## TiTaRuAl5 (P4/mmm)
DFT-PBEsol results
mean atomic volume: 15 Å3/atom